First-principles data

formula & symmetry & functional & result \\
\hline
ScZr3C2Te2 & P3m1 & DFT-r2SCAN & shortest Zr–C distance 2.36 Å; shortest Sc–C distance 2.39 Å; shortest Zr–Te distance 2.95 Å \\
1T-VSeS & - & r2SCAN+rVV10 & shortest V–S distance 2.35 Å; shortest V–Se distance 2.50 Å \\
GaCuSc2 & P4/mmm, tetragonal & DFT-r2SCAN & shortest Sc–Cu distance 2.80 Å; shortest Sc–Ga distance 2.90 Å \\
VTl3NaCl6 & R-3m, rhombohedral & r2SCAN+U+rVV10 & shortest V–Cl distance 2.52 Å; shortest Na–Cl distance 2.74 Å; shortest Tl–Cl distance 3.12 Å \\